Computed values

MoO₂Cl₂ on clean monoclinic WO₃(001), 0.92 intact molecules per nm² | RPBE-D3//r²SCAN+rVV10 (remark: not checked against measurements) | Ead (negative values indicate attraction to the surface): -0.56 eV
TiSi2 (space group Fddd), Co migration by the interstitial mechanism, axes a < b < c | PBEsol on r²SCAN geometries | μ(Co) at the transition state: 0.0 μ_B
water-solvated [Co(C₂H₂O₂S)(H₂O)₄] complex, octahedral, quartet, ligand bound by 1 carboxyl O and 1 thiol S; ligand, in any protonation state: thioglycolate | ωB97M-V/SMD//B3LYP-D4 with 12 explicit outer waters | net intrinsic atomic orbital charge of the outer-sphere water molecules: 0.11 e
Si(001)-(2×1), bare except at the reaction site, reaction GeH2C4H9* → GeH2* + H* + CH2C(CH3)2(g) (β-hydride elimination; the group's β H atom goes to a surface Si atom that is three or more bonds from its site) at the two atoms of one dimer (Si-GeH2C4H9 and Si-H), 2.36 nm² supercell | r²SCAN+rVV10 (remark: not checked against measurements; a lower path may exist; the saddle covers only part of the step) | Ea from the start of the path: 0.89 eV | backward barrier from the adsorbed products: 0.07 eV | maximum uphill energy along the full pathway through desorption, from any state to any later one: 2.04 eV
clean Si-Co-Si trilayer-terminated CoSi₂(111), N atom (bonded to 2 C and Ta; N-C 1.45 to 1.46 Å, N-Ta 1.98 Å) of intact adsorbed Ta(NMe2)5, surface coverage 0.91 nm⁻² | r²SCAN+rVV10 (remark: at best metastable, as a reacted form is lower) | height relative to the topmost heavy atom of the surface before adsorption: 5.5 angstrom
W(110) (clean surface), tricarbonyl(trimethylenemethane)ruthenium adsorbed on a full inhibitor layer of 3-hexyne (bound by hexyne → C6H9* + ½ H2; 3.4 per nm²), surface cell area 1.48 nm² | transition-state theory on optB88-vdW//r²SCAN+rVV10 (remark: not checked against measurements; with estimated vibrations) | log10 of the rate coefficient for molecular desorption in s⁻¹ at 150 °C: 11.7 | log10 of the rate coefficient for molecular desorption in s⁻¹ at 250 °C: 12.9
thermal ALD of Rh on Rh(111) from Rh(MeCp)(chd), then HI, then H2, doses: 10 Pa for 2 s then 100 Pa for 10 s then 100 Pa for 10 s, with 5 s purges, chd: 1,3-cyclohexadiene | a mean-field microkinetic model on rev-vdW-DF2 (worse than guessing on published processes) (remark: this model missed its lab check; the model has no sink for the precursor's carbon, so any that stays limits growth; no sign that the precursor is stable; the precursor may go on decomposing, so the real window may end far lower; the film may be impure; by-products leave only because the model's crowding weakens their binding) | upper bound of the ALD temperature window, 50–400 °C scan: 400 °C
the Σ9 (552)/(-1-12)[1-10] asymmetric tilt grain boundary in bcc Fe | DFT (r2SCAN) (remark: not checked against measurements; r2SCAN probably overstates its magnetism) | interfacial work of separation: 3.99 J m-2
aqueous cleavage of the Si-N bond of Si(NH2)3-NHSiH3 (a cluster model of silicon nitride) by NH2OH (by its O), 1 M etchant, 3 more waters treated explicitly, associative channel | LC-ωPBE-D3(BJ)/SMD//B3LYP-D4 (remark: this method missed its lab check; in ωB97M-V/SMD it lies below a neighboring minimum, so is no barrier from that side) | ΔG(separated reactants → TS2) at 25 °C (H transfer): 41.0 kJ/mol
loss of one Br atom from adsorbed Al(CH₃)Br₂ to the surface, forming Al(CH₃)Br* and Br*, on Al-terminated Al₃Ti(110) | RPBE//rev-vdW-DF2 (remark: this method puts whole depositions too far uphill) | reaction energy for separately adsorbed reactants and products: 0.05 eV
amorphous InGaZnO_x (In/Ga/Zn molar ratio 2/1/2), O atom (bonded to 3 In and 1 Ga; to 3 In without the defect; 3.12 Å from the defect) at an O vacancy holding one H (charge -1; as H on metal; the missing O was bonded to 3 In and 1 Ga; nearest metals Ga at 1.6 Å, In at 2.2 Å, In at 2.4 Å, In at 2.5 Å and Ga at 3.4 Å) | LAK on r²SCAN geometries (remark: such values missed their lab check; a learned potential made the glass; it may ionize in a larger cell; metals trap two of the electrons, and in HSE06 such forms are almost never as stable as charge +1; includes a lasting rearrangement of the glass) | ¹⁷O quadrupole coupling C_Q (eQV_zz/h): 3.35 MHz
amorphous indium-gallium oxide (1:2 In:Ga), O atom (neighbours Ga at 1.80 Å (which has 4 O), Ga at 1.87 Å (5 O), In at 2.19 Å (6 O); 2.49 Å from the defect) at an O vacancy (charge +2; the missing O was bonded to 2 In and 2 Ga; nearest metals In at 2.1 Å, Ga at 2.4 Å, Ga at 2.5 Å, In at 2.5 Å and Ga at 3.6 Å) | HSE06 ΔSCF on r²SCAN geometries (remark: not checked against measurements; a learned potential made the glass; without the cell's charged background, about 0.2 eV higher per unit of positive charge) | O 1s BE shift vs. mean O BE of the defect-free film: 0.27 eV
polar orthorhombic Hf₀.₅Zr₀.₅O₂ with Ge substituting for 18.8% of the cations, cell and ions relaxed to zero stress, single Hf₁₃Zr₁₃Ge₆O₆₄ SQS cell | r²SCAN+rVV10 (remark: the polar phase is strongly distorted; the cell is held, and may deform if free) | effective IR-active phonon frequency: 253 cm^-1
wurtzite AlN co-doped with Zn (16.7% of cation sites) and Ti (16.7% of cation sites), film orientation (0001), +3% biaxial strain, single quasi-random Al₃₂Zn₈Ti₈N₄₈ supercell, mono-domain | DFT (LDA) (remark: not checked against measurements) | elastic constant C11: 302 GPa | elastic constant C12: 122 GPa | elastic constant C13: 123 GPa | elastic constant C33: 187 GPa | elastic constant C44: 105 GPa
Ca+Zr co-substituted GaN in the zinc blende structure (cation site fractions: Ca 8.33%, Zr 8.33%), cell and ions relaxed to zero stress, single Ga₄₀Ca₄Zr₄N₄₈ SQS cell | r²SCAN+rVV10 | effective CN of N: 3.8 | average bond length lav of N: 1.971 angstrom
wurtzite ZnO (space group P6₃mc), vacancy-Sn pair (VZn–SnZn), charge +1, spin 1/2, about C1 symmetry, nucleus: O with 4 Zn at 1.96 to 1.99 Å, 3.0 Å from the atom with the most spin | hybrid DFT (HSE06) | ¹⁷O isotropic hyperfine coupling constant: -4.67 MHz | oxygen-17 anisotropic hyperfine constant b, defined by A∥ = a + 2b: -6.21 MHz | quadrupolar coupling constant χ of oxygen-17: -0.51 MHz | asymmetry parameter η: 0.67 | spin density integrated over the atom's Voronoi cell: 0.033 electrons | local s-channel spin population (PAW-sphere projection): 0.001 electrons
amorphous InGaZnO_x (In/Ga/Zn molar ratio 4/1/1), O atom (bonded to 2 In, 1 Ga and 1 Zn; 3.22 Å from the defect) at interstitial H (charge -1; as H on metal; nearest metals In at 1.7 Å, In at 2.1 Å, In at 3.1 Å, Ga at 3.2 Å and Ga at 3.4 Å) | DFT (r2SCAN) (remark: such values missed their lab check; a learned potential made the glass; usually not the lowest form at this charge) | ¹⁷O quadrupole coupling C_Q (eQV_zz/h): 3.49 MHz | electric field gradient asymmetry parameter: 0.16
Si(OH)₃–CH₃ + HF (aqueous Si–C cleavage, low-k organosilicate cluster model), 1 M etchant, 3 more waters treated explicitly, associative channel | r²SCAN-D4/SMD//B3LYP-D4 (remark: this method missed its lab check) | ΔG of the reactant complex vs. separated reactants (25 °C): 11.5 kJ/mol | Gibbs free energy difference ΔG at 25 °C of transition state 1 (Si-F formation accompanied by H transfer) with respect to the sum of the isolated reactants: 68.1 kJ/mol | G_rel of the intermediate (adduct, 25 °C, separated reactants as reference): 58.7 kJ/mol | G_rel of TS2 (Si–C scission + 2 H transfers, 25 °C, zero at isolated reactants): 145.7 kJ/mol | Gibbs free energy of the product complex relative to the separated reactants at 25 °C: -91.7 kJ/mol
electron-induced dipolar dissociation of gaseous IrH(PF₃)₄ into IrH(PF₃)₃⁺ and PF₃⁻ | r²SCAN-D4//ωB97X-D3(BJ) (remark: not checked against measurements) | thermochemical threshold at 0 K: 10.47 eV
a-SiC:H with 42 at.% H (modeled as Si₄₀C₄₄H₆₀), reaction Si-Si + NH3 → Si-NH2 + H-Si of one molecule with one Si-Si bond, one site selected for a low-lying transition state, d(Si–Si) = 2.47 Å, attacked Si with 3 C and 1 Si neighbors, leaving Si with 3 C and 1 Si, ∠ at the latter = 101°, 110° and 119° from this bond | r²SCAN+rVV10 (remark: the glass is a bond-switching model) | change in zero-point energy on forming the prereaction complex from the gas-phase molecule and the empty glass: 0.15 eV | zero-point energy correction to the transition-state energy relative to the free gas and the empty glass: 0.05 eV | reaction-energy zero-point correction ΔZPE (free gas and pristine glass as reference): 0.04 eV
amorphous InGaZnO_x (In/Ga/Zn molar ratio 1/1/2), Zn atom (bonded to 4 O at 1.93 to 2.04 Å) (the higher in coupling of 2 such), non-defective cell, melt-quench realization 4 | DFT (r2SCAN) (remark: such values missed their lab check; a learned potential made the glass) | ⁶⁷Zn quadrupolar coupling constant C_Q: 14.3 MHz | electric field gradient asymmetry parameter: 0.87
amorphous InGaZnO_x (In/Ga/Zn molar ratio 1/3/2), 12 In atoms, non-defective cell, melt-quench realization 7 | DFT (r2SCAN) (remark: not checked against measurements; a learned potential made the glass) | initial-state ΔBE(In 1s), avg. of the 7 atoms bonded to 5 O vs. avg. of all In: -0.01 eV | initial-state ΔBE(In 1s), avg. of the 3 atoms bonded to 6 O vs. avg. of all In: -0.01 eV
Al₃Lu (space group Pm-3m), Lu_Al-V_Al pair | RPBE + transition-state theory with r²SCAN vibrations (remark: the same calculation in r2SCAN missed its lab check on diffusion in compounds) | lg D of the migrating defect, D in cm² s⁻¹, 300 °C: -10.1
the reaction Ru(CH2CHCHCH2)(PhEt)* → Ru(cyclo[C(CHCH3)CHCHCHCHCH])(CH2CHCHCH2)* + H* on Ru(10-11), PhEt: ethylbenzene | r²SCAN+rVV10//rev-vdW-DF2 (remark: the same calculation in rev-vdW-DF2 missed its lab check; the barrier may be far too high, as the path may not begin at the reactant's lowest pose) | transition-state energy relative to the adsorbed reactant: 0.84 eV | apparent activation barrier, referenced to the gas-phase reactant: -4.84 eV